Q: What does r2SCAN give for Hf3 Pt3 Zn2 (P63/mcm, no. 193)?
A: The hafnium electric field gradient (Vzz) is 12.8 ×10²¹ V/m², the (Vxx − Vyy)/Vzz at the Hf site is 0.43, the Hf quadrupolar coupling magnitude is 1045 MHz, the position of the highest-frequency peak in the hafnium NQR spectrum is 220 MHz, the platinum electric field gradient (Vzz) is 9.91 ×10²¹ V/m² and the (Vxx − Vyy)/Vzz at the Pt site is 0.56.

Task: estimate the r2SCAN+rVV10 result for Ge2 Hg1 S4 (I4/m, no. 87).
Answer: mercury electric field gradient (Vzz) 2.25 ×10²¹ V/m², (Vxx − Vyy)/Vzz at the Hg site 0.00, Hg quadrupolar coupling magnitude 21.0 MHz and position of the highest-frequency peak in the mercury NQR spectrum 10.5 MHz

Q: What does r2SCAN give for the Mössbauer hyperfine parameters of 197Au in Au1 Ba2 Zn7 (P-4m2, no. 115)?
A: The nuclear quadrupole splitting of Au is 1.84 mm/s, the gold electric field gradient (Vzz) is 17.4 ×10²¹ V/m² and the (Vxx − Vyy)/Vzz at the Au site is 0.00.

Q: What does r2SCAN with spin–orbit coupling give for Co2 Ni1 (I41/amd, no. 141)?
A: The MAE/V is -0.36 MJ/m³ and the magneto-crystalline anisotropy energy E_MCA is -0.024 meV per magnetic atom.